formula; space group; system; functional; result
tetragonal Ti₂Fe₄SnC; P4/mmm, no. 123; 2.5 GPa; r2SCAN meta-GGA; DOS at EF 0.098 states/eV per atom
NiAs-type CuSn; -; -; WC; "DOS at EF 0.324 states/eV per atom; mean Fermi velocity ⟨vF⟩ 11.61 10⁵ m/s"